Within PBEsol ΔSCF on r2SCAN+rVV10 geometries, a surface Si atom (bonded to H and 2 Si, and to N of the adsorbate; 0.1 Å above the adsorbate-free surface's top heavy atom) beside intact adsorbed NH2 on dimerized Si(100) (2×1) with a monolayer of H, one on each dimer atom (adsorbed at a surface density of 0.85 × 10¹⁴ per cm²) (remark: its lab check passed, but had no case like this; at best metastable, as a reacted form is lower; a bond of the surface opens) is found to have a BE(Si 2p3/2) relative to E_vac of the surface prior to adsorption (single-line experimental calibration) of 104.59 eV and a Si 2p3/2 binding energy shift relative to the substrate peak of 0.60 eV.